crystal & symmetry & method & result & measured \\
\hline
Ta4Zn5 & I4/mmm & r²SCAN & density of states at the Fermi energy including spin-orbit interaction 0.44 per eV per atom; E_coh with spin-orbit coupling 4.22 eV/atom & - \\
Cu2Ga2Se7Cl8 & C2/c & r2SCAN+rVV10 & size of the Ga NMR quadrupolar coupling C_Q 18.3 MHz; highest Ga NQR frequency 10.4 MHz & - \\
ordered Mg0.5Hg0.5SnP2 & I-4 & r2SCAN+rVV10 & average Bader volume per Mg atom 6.8 Å^3; average Bader volume per Hg atom 26.3 Å^3; average Bader volume per Sn atom 22.2 Å^3; average Bader volume per P atom 30.5 Å^3 & - \\
C12H18CdN2O6 & C2/c & r2SCAN+rVV10 & electron effective mass m_n* (density of states) 12 m0; effective density of states for electrons at T = 300 K 1.1e+21 per cm³; energy separation to the next conduction band 0.03 eV; hole DOS effective mass 24 m0; hole effective density of states (Nv) at 300 K 2.9e+21 per cm³; E(VB) − E(VB−1) 0.00 eV & - \\
Ag2B2Se3S & C2 & GW (G0W0 from r2SCAN) & calculated energy band gap 2.78 eV & - \\
ordered CoSe0.5S1.5 & P-3m1 & r2SCAN+rVV10 & per-atom electron population of the occupied Co(3d) states 7.7; E_F-referenced center of mass of the occupied Co 3d partial DOS -1.85 eV; per-atom electron population of the occupied Se(4p) states 4.2; E_F-referenced center of mass of the occupied Se 4p partial DOS -3.50 eV; per-atom electron population of the occupied S(3p) states 4.4; E_F-referenced center of mass of the occupied S 3p partial DOS -3.65 eV & - \\
SnS2 & Ibam & r2SCAN+rVV10 & hull distance 157 meV atom⁻¹; atomisation energy per atom 3.57 eV/atom; volumetric mass density 3.49 g cm⁻³; formation energy E_f calculated with spin–orbit coupling (SOC) -0.360 eV/atom & SnS2 (P-3m1): cohesive energy 3.49 eV per atom (heats of formation), formation enthalpy -153.6 kJ/mol (298 K); SnS2 (berndtite, P-3m1): density 4.5 g/cm³ (synthetic) \\
Ba2PdAu3Sn4 & P-4m2 & r²SCAN & d_NN(Au–Sn) 2.74 Å; d_NN(Pd–Sn) 2.74 Å; d_NN(Ba–Pd) 3.63 Å & - \\
Ca2CuGe3 & Fmmm & r²SCAN & formation energy -0.59 eV/atom & - \\
Cu3Co9O16 & Cm & r2SCAN+U & d_NN(Co–O) 1.89 Å; d_NN(Cu–O) 1.89 Å & - \\
Ba8Pt4Sc3O18 & Pm-3m & HSE06 & largest absolute integrated magnetization in any Pt atomic sphere 0.14 μ_B & - \\
La2YRhAl3Si2 & Amm2 & r²SCAN & volume-specific absorption cross-section σ_abs/V of a small sphere in H₂O (400–700 nm) 12 μm²/μm³; volume-specific absorption cross-section σ_abs/V of a small sphere in H₂O (700–1350 nm) 3.6 μm²/μm³ & - \\
YCr6Ge6 & Amm2 & r²SCAN & single-crystal elastic constant C11 262 GPa; single-crystal elastic constant C12 45.5 GPa; single-crystal elastic constant C13 51.1 GPa; single-crystal elastic constant C22 152 GPa; single-crystal elastic constant C23 14.6 GPa; single-crystal elastic constant C33 159 GPa & - \\
EuMgSi & Pnma & r²SCAN & per-atom electron population of the occupied Eu(5d) states 1.8; E_F-referenced center of mass of the occupied Eu 5d partial DOS -2.67 eV; per-atom electron population of the occupied Eu(4f) states 6.8; E_F-referenced center of mass of the occupied Eu 4f partial DOS -0.30 eV; per-atom electron population of the occupied Si(3p) states 3.6; E_F-referenced center of mass of the occupied Si 3p partial DOS -1.98 eV & - \\
ScCoSn & P-62m & r²SCAN & average Bader charge of Sc 1.49 e; average Bader charge of Co -0.96 e; average Bader charge of Sn -0.53 e & - \\
Ca4PdAg & P4/mcc & r²SCAN & average volume per atom 29.4 Å3/atom & - \\